- BaSnIr2O6 (barium tin iridium oxide) (space group C2/m): r2SCAN compression modulus 95 GPa
- Sn5VO3 (tin vanadium oxide) (space group P21): r2SCAN compression modulus 48 GPa